Computed values

## KLi2Pd2 (P4/nmm)
r2SCAN results
solar absorptivity of a planar surface: 36 %
localised surface plasmon Q factor (−ε1/ε2) for 633 nm light: 0.52
R(633 nm): 50 %
visible light transmittance of a film 10 nm thick: 53 %
difference in reflectivity between polarization directions at a wavelength of 633 nm: 16 points
principal plasma energy ratio ħω_p,mid/ħω_p,max: 1

## PtCuBi (F-43m)
r2SCAN+rVV10 results
solar absorptivity of a planar surface: 37 %

## Zr2Rh (I4/mmm)
r2SCAN+rVV10 results
solar absorptivity of a planar surface: 39 %
localised surface plasmon Q factor (−ε1/ε2) for 633 nm light: 0.00
R(633 nm): 59 %
visible light transmittance of a film 10 nm thick: 17 %
difference in reflectivity between polarization directions at a wavelength of 633 nm: 2 points
average interband ε2 from 800 to 2500 nm: 43.3

## SrMgIn3 (I-4m2)
r2SCAN results
solar absorptivity of a planar surface: 42 %
localised surface plasmon Q factor (−ε1/ε2) for 532 nm light: 0.13
R(532 nm): 58 %
visible light transmittance of a film 10 nm thick: 18 %
difference in reflectivity between polarization directions at a wavelength of 532 nm: 5 points

## palladium monogermanide (P213)
r2SCAN results
solar absorptivity of a planar surface: 36 %
localised surface plasmon Q factor (−ε1/ε2) for 633 nm light: 0.01
R(633 nm): 61 %
visible light transmittance of a film 10 nm thick: 15 %
difference in reflectivity between polarization directions at a wavelength of 633 nm: 0 points
average interband ε2 from 800 to 2500 nm: 53.2

## AcTe (P63/mmc)
r2SCAN results
solar absorptivity of a planar surface: 49 %
visible light transmittance of a film 200 nm thick: 1 %

## SrNiGe (Pnma)
r2SCAN results
solar absorptivity of a planar surface: 49 %
localised surface plasmon Q factor (−ε1/ε2) for 633 nm light: 0.12
R(633 nm): 47 %
visible light transmittance of a film 10 nm thick: 44 %
difference in reflectivity between polarization directions at a wavelength of 633 nm: 21 points
average interband ε2 from 800 to 2500 nm: 33.0

## YScSe2 (P63/mmc)
r2SCAN results
solar absorptivity of a planar surface: 66 %
localised surface plasmon Q factor (−ε1/ε2) for 633 nm light: 0.00
R(633 nm): 25 %
T_vis (10 nm film): 59 %